1. BeGeLi2O4 (Pc): r2SCAN meta-GGA shear modulus 68.4 GPa, Young's modulus 170 GPa
2. ClCr (Cmcm): r²SCAN+U+rVV10 volume 20.7 Å³/atom
3. K4BaO3 (Cm): r2SCAN meta-GGA density 3.02 g/cm³, energy above competing phases 62 meV/atom, cohesive energy 3.25 eV/atom
4. CoGa2IrY (P4/nmm): DFT (PBE) magnetic moment 0.00 μB/atom